First-principles data

| compound | symmetry | method | result |
|---|---|---|---|
| Be₅Te₃Se₂ | C2, monoclinic | r²SCAN+rVV10 | volume per atom 20.1 A^3/atom |
| Y₆C₂N(201̄) slab | C2/m, monoclinic | DFT-r2SCAN | electron work function 4.06 eV |
| tetragonal yttrium pyrogermanate(001) slab | - | DFT-r2SCAN | surface energy per unit area 1.16 J/m^2 |
| SrCeCu₂Ge₂ | P3̄m1, trigonal | DFT-r2SCAN | density 6.45 g/cc; E_hull (compound itself excluded from the hull) -20 meV atom⁻¹; atomization energy per atom 4.16 eV per atom; N(EF) 0.14 per eV per atom |